First-principles data

SCAN run on TaNb3C4 (P21/m), at 3 GPa finished: density of states within about 0.4 eV of the Fermi level = 0.340 states/eV per atom
DFT-r2SCAN run on NiAs-type VS, at 2.5 GPa finished: change in volume = -1.437 %
DFT-r2SCAN run on ordered Cd0.2Hg0.4Zn0.4Te (No. 160) finished: elastic Debye temperature = 167.3 K
DFT-r2SCAN run on TaRhCo4 (No. 216) (remark: doubtful) finished: bulk modulus = 233 GPa
GFN1-xTB (tight binding) run on W3Se4 (No. 176) (remark: doubtful: it relaxed to a cell whose proportions differ from the given one's by over 8%) finished: lowest optical phonon at the zone centre (negative if imaginary) = 50.58 cm⁻¹
PET-MAD-S 1.6 (machine-learned potential) run on CaCuAs (I41md) finished: shear modulus (Hill average) = 35.62 GPa, Young's modulus (Hill average) = 89.99 GPa, energy relative to the P63/mmc structure = 62.38 meV/atom, Poisson's ratio (Hill average) = 0.263, longitudinal speed of sound in a polycrystal = 4.760 km/s, transverse speed of sound in a polycrystal = 2.699 km/s
WC run on TiFePtNi (P4mm), on the lattice of MnFePtNi finished: density of states within about 0.2 eV of the Fermi level = 1.182 states/eV per atom, mean Fermi velocity = 2.380 10⁵ m/s, spin polarisation near the Fermi level = -58.96 %, largest spin moment on one atom = 2.819 μB
DFT-HSE06 run on ZnAl2SnO6 (R3), R3 order with 23% unlike pairs finished: energy relative to the R3 order with 100% unlike pairs = 36.27 meV/atom
DFT-PBEsol run on InSc4N5 (R-3m) finished: volume = 11.5 Å³ per atom
DFT-PBEsol run on VZnHgGa (No. 51) finished: volume = 15.4 Å³ per atom
vdW-DF2 run on FeSCl7 (P1) finished: net moment = 0.56 μB per atom
DFT-PBEsol run on VPtAl (No. 194), spins alternating (10-10) planes finished: volume = 14.1 Å³ per atom